Ag2Cl6Re [R-3, rhombohedral], atomically thin sheet, 2 layers / SCAN / ionization potential 6.71 eV
As4Ga5P (11-20) surface [R3m, rhombohedral], 6.0 Å film / DFT-LDA / ionization potential 5.14 eV